Calculated properties

- CdInAlTe4 (I-4): a model fitted to full electron-phonon transport (PBEsol, on bands fitted to HSE06's, with spin-orbit coupling) peak power factor with electrons 7 μW/(cm K²)
- ZnGe4Te5 (P3m1), carriers: electrons: a model fitted to full electron-phonon transport (PBEsol, on bands fitted to HSE06's, with spin-orbit coupling) peak power factor with electrons 32 μW/(cm K²)
- BaMg2Sb2 (P-3m1), carriers: electrons: a model fitted to full electron-phonon transport (PBEsol, on bands fitted to HSE06's) peak power factor with electrons 19 μW/(cm K²)